Calculated properties

Calculations on gaseous MoCl2(NMe2) (name: dichloro(dimethylamido)molybdenum) with binary-encounter-Bethe (BEB) theory on G0W0 levels//ωB97X-D3(BJ) (remark: not checked against measurements) yield a total electron-impact ionization cross section Q_ion(70 eV) of 21.0 Å², a total electron-impact ionization cross section Q_ion(100 eV) of 20.2 Å², a total electron-impact ionization cross section Q_ion(200 eV) of 15.8 Å², a total electron-impact ionization cross section Q_ion(500 eV) of 9.18 Å² and a total electron-impact ionization cross section Q_ion(1000 eV) of 5.54 Å².